* amorphous In-Ga-O with In:Ga = 1:1, Ga atom (neighbours O at 1.83, 1.84 and 1.87 Å; H at 1.98 Å; nearest metal Ga at 2.92 Å; 1.98 Å from the defect) with the most spin in its sphere at an O vacancy holding two H (charge +1; as H2; the missing O was bonded to 3 Ga; nearest metals Ga at 1.8 Å, Ga at 2.2 Å, Ga at 2.3 Å, Ga at 3.3 Å and In at 3.4 Å): LAK on r2SCAN geometries (remark: not checked against measurements; a learned potential made the glass; it may ionize in a larger cell; the isotropic part lacks core polarization; this form is never the stable one in HSE06) ⁶⁹Ga Fermi-contact hyperfine constant 1315 MHz, smallest-magnitude principal value of the ⁶⁹Ga hyperfine tensor 1260 MHz, ⁶⁹Ga HFC tensor principal value of intermediate magnitude 1262 MHz, largest-magnitude ⁶⁹Ga A-tensor principal component 1422 MHz
* amorphous Ga-Zn-O with Ga:Zn = 2:1, O atom (neighbours Ga at 1.96 Å (which has 4 O), Ga at 2.00 Å (3 O), Ga at 2.11 Å (4 O), Ga at 2.14 Å (5 O); 3.16 Å from the defect) at an O vacancy holding one H (charge 0; as H on metal; the missing O was bonded to 2 Ga and 2 Zn; nearest metals Zn at 1.7 Å, Ga at 2.1 Å, Zn at 2.4 Å, Ga at 2.5 Å and Ga at 3.5 Å): r2SCAN (remark: a learned potential made the glass; this form is never the stable one in HSE06) s-orbital spin population in the atom's PAW sphere 0.016 electrons, atomic p spin population (PAW sphere) 0.081 electrons
* amorphous 2:1:3 indium-gallium-zinc oxide, In atom (neighbours O at 2.05, 2.12, 2.13, 2.17 and 2.22 Å; nearest metal Zn at 2.92 Å; 2.35 Å from the defect) at an O vacancy (charge +2; the missing O was bonded to 2 In and 1 Zn; nearest metals Zn at 2.1 Å, In at 2.2 Å, In at 2.3 Å, In at 3.3 Å and Zn at 3.5 Å): LAK ΔSCF on r2SCAN geometries (remark: not checked against measurements; a learned potential made the glass; without the cell's charged background, about 0.2 eV higher per unit of positive charge) In 3d core-level binding energy shift relative to the In average in the defect-free film -0.13 eV
* amorphous HfO₂ with 6.7 OH groups/nm², C atom (bonded to H and 3 F) of intact adsorbed CHF3, adsorption density 0.84 nm⁻²: r2SCAN ΔSCF on r2SCAN+rVV10 geometries (remark: not checked against measurements; one small patch, and a learned potential made the glass) ΔBE(C 1s) vs. C bonded to H and 3 F in CHF₃(g) -1.74 eV, initial-state part of the C 1s shift (relative to C bonded to H and 3 F in gaseous CHF3) -0.12 eV, final-state (screening) part of the C 1s shift (relative to C bonded to H and 3 F in gaseous CHF3) -1.62 eV
* one Ga atom on free-standing monolayer 1H-TaS2 with one Ta vacancy: RPBE on rev-vdW-DF2 geometries (remark: not checked against measurements) trans-sheet penetration energy barrier measured from the deepest adsorption or binding site 2.30 eV
* gaseous MgCl(OtBu), name: (tert-butoxo)chloromagnesium: ωB97M-V//ωB97X-D3(BJ) (remark: not checked against measurements) IP_vert 9.53 eV, adiabatic IE 8.99 eV, vertical first electron affinity 0.15 eV, electron affinity E(optimized neutral) − E(optimized anion) 0.65 eV, vertical detachment energy of the anion 1.49 eV
* gas-phase dipolar dissociation e⁻ + SeH(CF₃) → SeH⁻ + CF₃⁺ + e⁻: ωB97M-V//ωB97X-D3(BJ) (remark: not checked against measurements) minimum energy thermochemically required for the reaction at 0 K 9.58 eV
* a-Si₃N₄ slab terminated by NH₂ (4.3 nm⁻²) and NH (4.3 nm⁻²), tricarbonyl(trimethylenemethane)ruthenium adsorbed on a full inhibitor layer of HCOOH (bound by HCOOH + NH2* → CHO2* + NH3; 4.3 per nm²), less one molecule per cell,, cell footprint 1.16 nm², gas pressure set to 10 Pa: transition-state theory on ωB97M-V//r2SCAN+rVV10 (remark: not checked against measurements; one patch of a glass that a learned potential made; the slab has a lower form; with estimated vibrations) log₁₀ of the equilibrium fractional surface coverage of the undissociated molecule at 250 °C, reactions excluded -7.9
* pair of neutral Rh and Au atoms in vacuum, classical trajectories on the repulsive branch of the lowest potential curve found, at the stated c.m. energy: scalar-relativistic LDA (remark: not checked against measurements) momentum-transport cross section for collisions at 100 eV 5.24 Å², momentum-transport cross section for collisions at 300 eV 3.47 Å², momentum-transport cross section for collisions at 1000 eV 2.05 Å², momentum-transport cross section for collisions at 3000 eV 1.16 Å²
* RuCp2 adsorbed on Si(111), with one H on each top Si atom, associative (non-dissociative) adsorption at 0.87 nm⁻²: RPBE-D3//r2SCAN+rVV10 (remark: not checked against measurements) adsorption energy, defined as E(adsorbate/surface) − E(surface) − E(free adsorbate) -0.42 eV
* gas-phase dissociative ionization e⁻ + Mg(OH)(OtBu) → Mg(OH) + OtBu⁺ (rearranged) + 2 e⁻: r2SCAN-D4//ωB97X-D3(BJ) (remark: not checked against measurements) minimum energy thermochemically required for the reaction at 0 K 9.80 eV
* pair of neutral C and In atoms in vacuum, lowest-energy state found, zero impact parameter, as a function of c.m. collision energy: scalar-relativistic MP2 (remark: not checked against measurements) closest-approach distance at 1 eV 1.608 angstrom, closest-approach distance at 3 eV 1.507 angstrom, closest-approach distance at 10 eV 1.328 angstrom, closest-approach distance at 30 eV 1.102 angstrom, closest-approach distance at 100 eV 0.840 angstrom, closest-approach distance at 300 eV 0.630 angstrom
* removal of one chlorine atom from an isolated ZrCl₂(NH₂) molecule to leave ZrCl(NH₂): B2GP-PLYP-D3(BJ)//ωB97X-D3(BJ) (remark: not checked against measurements; a ground state's spin is unsure) dissociation energy at 0 K 5.47 eV
* monoclinic (P21/c) HfO2 with Ti on 3.12% of the cation sites, stress-free, one quasi-random Hf31TiO64 cell: LDA (remark: not checked against measurements) ⟨ε_∞⟩ 5.06
* hexagonal ruthenium (Ru) (P6₃/mmc, no. 194), Cl adatom on the (0001) surface, dense-packed B step with triangular microfacets, non-reconstructed (011̄9) vicinal with an A-B-A-B step sequence and 10.5 Å mean step spacing, fcc-site Cl* at the step, bound to 2 Ru_edge and 1 Ru_terrace, one every 8.1 Å of step: RPBE on rescaled PBEsol geometries (remark: not checked against measurements; a single point with large forces left, so relaxing it would change the energy) relative energy ΔE with respect to the most favorable terrace site -0.24 eV
* aqueous conversion of [VO2(C4H6O6)(H2O)3]⁺ (distorted octahedral, singlet, ligand bound by 1 carboxyl O, protonated at alcohol O ×2 and carboxyl O ×2) to [VO(C4H5O6)(OH)(H2O)2]⁺ (trigonal bipyramidal, singlet, ligand bound by 1 alcohol O, protonated at alcohol O and carboxyl O ×2), balanced by liquid water; ligand, in any protonation state: L-tartrate: ωB97M-V/SMD//B3LYP-D4 with no outer waters (remark: not checked against measurements) Gibbs energy change under standard-state conditions at 25 °C -0.2 kJ/mol
* the aqueous equilibrium [AsO2(HO2)2]⁻ + H2O ⇌ [AsO2(HO2)2(OH)]²⁻ + H⁺, ligand, in any protonation state: peroxide: PBE0-D3(BJ)/SMD//B3LYP-D4 with 12 explicit outer waters (remark: the same calculation in ωB97M-V/SMD missed its lab check; the method's mean absolute error on like measurements is 2.2 log units; a structure keeps a stray imaginary mode) −log K_a at 25 °C 9.9
* pair of neutral He and Tl atoms in vacuum, classical trajectories on the repulsive branch of the lowest potential curve found, at the stated c.m. energy: scalar-relativistic MP2 (remark: not checked against measurements) momentum-transport cross section for collisions at 100 eV 1.93 Å², momentum-transport cross section for collisions at 300 eV 0.983 Å², momentum-transport cross section for collisions at 1000 eV 0.422 Å², momentum-transport cross section for collisions at 3000 eV 0.168 Å²
* B solute at the Cu Σ5(210)[001] STGB (fcc), interstitial, 1.17 solute atoms/nm²: r2SCAN + Landauer transport (remark: this method missed its lab check on pure metals' clean boundaries; may not be converged) change in specific resistance relative to the clean grain boundary 0.024 fΩ m², resistance-area product 0.165 fΩ m², average reflection probability R 16.0 %, areal Landauer conductance 0.9719 ×10¹⁵ S/m²
* the reaction NH3* + F* → NH2* + HF* on Si-terminated hexagonal MoSi2(10-11): optB88-vdW//rev-vdW-DF2 (remark: the same calculation in rev-vdW-DF2 missed its lab check) transition-state energy relative to the separately adsorbed reactants 1.25 eV
* the gas-phase dissociation SnH2(NH3) → SnH2 + NH3: CCSD(T)//ωB97X-D3(BJ) (remark: not checked against measurements) dissociation energy at 0 K 0.78 eV
* fluorine at the Σ3 (112)[11̄0] symmetric tilt grain boundary in fcc aluminum, solute concentration at the boundary of 1 atom/0.78 nm²: r2SCAN (remark: not checked against measurements) E_seg^FS (substitutional site in bulk Al → as-cleaved surface site, negative = bound) -1.24 eV
* amorphous 4:2:3 indium-gallium-zinc oxide, O atom (bonded to 2 In and 2 Zn; 3.02 Å from the defect) at an O vacancy (charge +2; the missing O was bonded to 1 In, 1 Ga and 1 Zn; nearest metals Zn at 2.1 Å, Ga at 2.4 Å, In at 2.5 Å, In at 3.0 Å and Zn at 3.0 Å): r2SCAN (remark: such values missed their lab check; a learned potential made the glass; the sign means little, as η is near 1) ¹⁷O QCC (C_Q) 2.42 MHz, quadrupolar asymmetry 0.97
* sinoite (disilicon dinitride oxide), C–vacancy defect pair (C_N–V_N), charge -1, spin 1/2, about C1 symmetry, nucleus: Si with 1 O at 1.62 Å and 3 N at 1.70 to 1.72 Å, 2.95 Å from the atom with the most spin: DD-PBE0 on HSE06 geometries (remark: the isotropic part lacks core polarization) ²⁹Si Fermi contact term -32.0 MHz, axial spin-dipolar term b of the ²⁹Si A-tensor (A∥ = a_iso + 2b) -2.29 MHz
* the reaction Ta(CH3OH)N* → TaN* + CH3OH* on N-terminated ε-TaN(10-11): r2SCAN+rVV10//rev-vdW-DF2 (remark: the same calculation in rev-vdW-DF2 missed its lab check; the barrier may be far too high, as the path may not begin at the reactant's lowest pose) forward barrier E_a,fwd, referenced to the adsorbed reactant 1.22 eV
* amorphous 10:1:1 indium-gallium-zinc oxide, In atom (bonded to 6 O; 3.24 Å from the defect) at interstitial H (charge -1; as a hydroxyl; nearest metals In at 2.6 Å, Ga at 2.7 Å, In at 2.7 Å, In at 2.7 Å and In at 2.8 Å): r2SCAN (remark: not checked against measurements; a learned potential made the glass; it may ionize in a larger cell; metals trap two of the electrons, and in HSE06 such forms are almost never as stable as charge +1; without the cell's charged background, about 0.2 eV higher per unit of positive charge; with the core hole its sign may differ) ΔE_B(In 1s, initial state) with respect to the pristine-film In average -0.32 eV, initial-state In 1s core-level binding energy shift relative to the same atom in the defect-free structure 0.03 eV
* Hf₀.₅Zr₀.₅O₂ in the polar orthorhombic Pca2_1 phase, film orientation (111), biaxial strain -1%, alloy model: one Hf₁₆Zr₁₆O₆₄ SQS, domain state: single, tensor axes: 1 = long axis, 3 = P direction from the fluorite reference: r2SCAN+rVV10 (remark: not checked against measurements) d33,eff of a clamped film along the film normal -2.58 pm/V
* gaseous AlMe2(OMe)⁺, doublet, cation of: methoxodimethylaluminium: ωB97X-D3(BJ) zero-point energy correction 3.049 eV
* fluorite calcium fluoride, substitutional As impurity at the Ca site: DD-RSH-CAM (remark: a charge may not be stable) zero-phonon line for hole capture in charge state 0 8.78 eV, lattice reorganization energy λ (h⁺ capture, initial q = 0) 3.23 eV, mean energy of the phonons coupled to hole capture by a centre of charge 0 33 meV, S (Huang–Rhys, lower bound) for h⁺ capture at q = 0 97.1, classical hole capture barrier (q = 0) 2.38 eV, emission peak energy for radiative hole capture in charge state 0 5.55 eV
* GaF₃ in the amorphous phase, reaction Ga* + 3 F* + 3 Hhfac(g) → Ga vacancy + Ga(hfac)3(g) + 3 HF(g) at a top Ga atom (originally bonded to 5 F), 1.39 nm² supercell: r2SCAN+rVV10 (remark: this method missed its lab check on which materials etch; one site of one small amorphous model) overall energy of reaction per atom etched 1.50 eV
* V_O defect in the interface region of a-HfO₂ on a-InGaZn₄O₇, interface 2, depth 0.9 Å into a-InGaZn₄O₇, CN(Hf) = 1, CN(In) = 1, CN(Zn) = 2, Fermi energy at the a-InGaZn₄O₇ VBM, molecular O₂ as reference: HSE06 (remark: one site in one model; a nearby site is lower; a lower state of another sort isn't counted; not converged with the cell's size; a lower structure may be missing; not checked against measurements) ΔE_f, charge state +2 0.34 eV
* clean W(110) surface, bis(cyclopentadienyl)dimethylhafnium adsorbed on a full inhibitor layer of pyridine (bound by pyridine → C5H4N* + ½ H2; 4.7 per nm²), cell footprint 1.48 nm², gas pressure set to 10 Pa: transition-state theory on r2SCAN+rVV10 (remark: not checked against measurements; with estimated vibrations) log₁₀ of the equilibrium fractional surface coverage of the undissociated molecule at 250 °C, reactions excluded -8.2